Compound  Symmetry  Case  Functional  Remark  Result
BaCoNiP2  -  (100) film, about 8 Å thick  PBEsol  doubtful  electronic density of states near the Fermi level (within about 0.2 eV) 0.615 states/eV per atom
Ga5Ge  Cmmm  (010) surface, 11.9 Å film  vdW-DF3-opt2  doubtful  electronic density of states near the Fermi level (within about 0.2 eV) 0.424 states/eV per atom
HfTaSe  P4/nmm  sheet, 1 layer  LDA  doubtful  electronic density of states near the Fermi level (within about 0.2 eV) 0.663 states/eV per atom
YCo2Ga2  I4/mmm  (100) surface, 8.0 Å film  HSEsol  -  electronic density of states near the Fermi level (within about 0.2 eV) 0.532 states/eV per atom
Al3NiSc3Si2  P-62m, #189  -  vdW-DF2  -  electronic density of states near the Fermi level (within about 0.2 eV) 0.484 states/eV per atom
ZnRhSb (110) surface  F-43m, #216  17.1 Å thick film  r²SCAN  -  electronic density of states near the Fermi level (within about 0.2 eV) 0.529 states/eV per atom
PtRhGe  F-43m, #216  -  HSE06  -  electronic density of states near the Fermi level (within about 0.2 eV) 0.296 states/eV per atom; mean Fermi velocity ⟨vF⟩ 9.841 10⁵ m/s
GaNiV (110) surface  I4mm, #107  7.5 Å thick film  r²SCAN+rVV10  -  electronic density of states near the Fermi level (within about 0.2 eV) 0.888 states/eV per atom
Ir4Cr (001) surface  I4/m, #87  3.8 Å thick film  r²SCAN  doubtful  electronic density of states near the Fermi level (within about 0.2 eV) 1.242 states/eV per atom; spin polarization near EF 28.79 %; maximum atom-resolved spin moment 3.424 μ_B
Ga2IrSc (110) surface  Cmcm, #63  7.7 Å thick film  PBEsol  -  electronic density of states near the Fermi level (within about 0.2 eV) 0.599 states/eV per atom
IrCa2Sr (001) surface  Cmcm, #63  13.8 Å thick film  PBEsol  -  electronic density of states near the Fermi level (within about 0.2 eV) 0.472 states/eV per atom
Mo8Ti  C2/m, #12  -  SG4  -  electronic density of states near the Fermi level (within about 0.2 eV) 0.563 states/eV per atom
HfGe2BiO8  -  slab model of the (100) surface, thickness ~10 Å, Se replacing the outermost O atoms  PBEsol  doubtful  electronic density of states near the Fermi level (within about 0.2 eV) 0.143 states/eV per atom
AgHfGe2 (101) surface  P4/nmm, #129  7.1 Å thick film  v2-sregTM  -  electronic density of states near the Fermi level (within about 0.2 eV) 0.418 states/eV per atom
TaNb2  Cmmm  (010) surface, 6.9 Å film  r²SCAN+SOC  -  electronic density of states near the Fermi level (within about 0.2 eV) 1.326 states/eV per atom
RhPt2Bi4  C2/m  (001) surface, 6.1 Å film  vdW-DF2  doubtful  electronic density of states near the Fermi level (within about 0.2 eV) 0.731 states/eV per atom
AlFeGe (001) surface  P4/nmm, #129  16.4 Å thick film  rev-vdW-DF2  -  electronic density of states near the Fermi level (within about 0.2 eV) 0.543 states/eV per atom
Rh2NpGe2 (100) surface  I4/mmm, #139  4.0 Å thick film  r²SCAN+SOC  -  electronic density of states near the Fermi level (within about 0.2 eV) 0.683 states/eV per atom; maximum atom-resolved spin moment 3.645 μ_B; highest atom-resolved orbital moment mL in absolute value 1.675 μ_B
In5Cu2Sr  C2/m, #12  -  OFR2  -  electronic density of states near the Fermi level (within about 0.2 eV) 0.311 states/eV per atom
InNiPtHf (110) surface  F-43m, #216  4.5 Å thick film  r²SCAN  -  electronic density of states near the Fermi level (within about 0.2 eV) 0.772 states/eV per atom
Al2Pt3Nb (101) surface  P4/mmm, #123  10.9 Å thick film  HSE06  -  electronic density of states near the Fermi level (within about 0.2 eV) 0.345 states/eV per atom
WPt5  Cmmm  -  PBEsol  -  electronic density of states near the Fermi level (within about 0.2 eV) 0.922 states/eV per atom
Ni2Ce2Mg  P4/mbm, #127  -  r²SCAN  -  electronic density of states near the Fermi level (within about 0.2 eV) 1.637 states/eV per atom
Pd6Ca2Sb (100) surface  C2/m, #12  4.7 Å thick film  HSE06  doubtful  electronic density of states near the Fermi level (within about 0.2 eV) 0.263 states/eV per atom
D019 Ti3Sn  P63/mmc  (10-10) surface, 15.2 Å film  rev-vdW-DF2  -  electronic density of states near the Fermi level (within about 0.2 eV) 1.359 states/eV per atom
Co5Ir4 (110) surface  I4/mmm, #139  11.0 Å thick film  r²SCAN  -  electronic density of states near the Fermi level (within about 0.2 eV) 1.082 states/eV per atom; spin polarization near EF -23.67 %; maximum atom-resolved spin moment 2.115 μ_B
YLaBC2 (100) surface  I4mm, #107  7.5 Å thick film  PBEsol  -  electronic density of states near the Fermi level (within about 0.2 eV) 0.504 states/eV per atom
Cu3Ag4 (100) surface  I4mm, #107  7.1 Å thick film  r²SCAN  doubtful  electronic density of states near the Fermi level (within about 0.2 eV) 0.304 states/eV per atom
Ti2RuNiGe2  Pmn21  (100) surface, 5.7 Å film  HSE03  doubtful: the cells may differ in a second way, such as a distortion that only some of them made, so their differences needn't come from the stated change  electronic density of states near the Fermi level (within about 0.2 eV) 0.380 states/eV per atom
AuPt (100) surface  Cmmm, #65  6.9 Å thick film  HSE06  -  electronic density of states near the Fermi level (within about 0.2 eV) 0.408 states/eV per atom
AgPdZr  I4mm, #107  -  TASK  -  electronic density of states near the Fermi level (within about 0.2 eV) 0.377 states/eV per atom; mean Fermi velocity ⟨vF⟩ 5.511 10⁵ m/s
SrScP  -  (100) film, about 10 Å thick (on the ordered crystal's own axes), with Sn for the outermost Sc  EV93  -  electronic density of states near the Fermi level (within about 0.2 eV) 0.813 states/eV per atom